Simulation summary

When Zn on the Pt site (Zn(Pt)) in PtRh₇ (space group Fm3̄m, No. 225) (substitution level 1/4) is calculated with GGA-PBEsol, the DOS within ~0.4 eV of EF is 1.362 states/eV per atom.

We ran GGA-PBEsol on Cd₆SSe₂Te₃ (space group Cm, No. 8) and found that its G_Hill is 14.29 GPa, its VRH Young's modulus is 38.89 GPa and its isotropic Poisson ratio (VRH) is 0.360.

We ran HSE on Zn₃Zr₂ (space group P4/mbm, No. 127) (remark: doubtful: it includes the strain energy of another functional's geometry) and found that its ΔHf is -0.28 eV/atom.

We ran HSE03 on Ni₇SiAl₈ (space group Cmmm, No. 65) (middle one of the dopant pairs) (remark: doubtful: it includes the strain energy of another functional's geometry) and found that its pair binding energy (negative = bound) is 0.335 eV.

When the GaFe₅Ti₄(1 1 0) surface (space group P4/mmm, No. 123) (4.1 Å thick film) is calculated with r²SCAN (remark: doubtful), the work function Φ is 4.15 eV.

When the Ru₃W(1 0 0) surface (space group I4/mmm, No. 139) (3.8 Å thick film) is calculated with AM05 (remark: doubtful: it includes the strain energy of another functional's geometry), the γ_surf is 3.53 J m-2.

When a neutral Cu antisite on the Ag site (Cu(Ag)) in Cu₂AgAu₄ (space group Pbam, No. 55) (28 atoms per supercell, pure elements as reference) is calculated with GGA-PBEsol, the ΔEf is 0.27 eV.

We ran DFT-LDA on Ru on the vanadium site (Ru(V)) in L12 Co₃V (substitution level 1/8) and found that its DOS within ~0.4 eV of EF is 1.127 states/eV per atom.

When the ZnRbP(112̄0) surface (space group P6₃/mmc, No. 194) (6.1 Å thick film) is calculated with r²SCAN, the VBM depth below vacuum is 3.77 eV.

When WPd12 (space group Im-3) is calculated with r²SCAN, the DOS within ~0.4 eV of EF is 1.093 states/eV per atom.

When AlRu₄Nb₃ (space group P4/mmm, No. 123) is calculated with r²SCAN, the lattice parameter along the a axis is 3.083 angstrom, the c lattice constant is 12.81 angstrom, the ρ is 9.683 g cm⁻³, the average nearest-neighbor distance is 2.684 angstrom and the smallest interatomic separation is 2.647 angstrom.

When S on the N site (S(N)) (next to 6 Ti) in Hf₂Ti₅C₂N₅ (space group P1̄, No. 2) (substitution level 1/10) is calculated with r²SCAN-L, the DOS within ~0.4 eV of EF is 0.355 states/eV per atom.